Simulation summary

r²SCAN+rVV10 run on I-adsorbed Al(100) (θ = 0.8 I/nm², initially adsorbate-free surface), 1.27 nm² cell (remark: from a provisional projection) finished: arithmetic mean of the I-Al ICOHP over added I atoms bonded to 2 Al = -2.93 eV, mean ICOBI per I–Al bond, added I with 2 Al neighbors = 0.50